DFT results

compound & space group & functional & enthalpy of formation [eV atom⁻¹] \\
\hline
RuCrCoGa & F-43m & MACE-MPA-0 (machine-learned potential) & -0.14 \\
PbSn2S3 & P-3m1 & PBEsol & -0.49 \\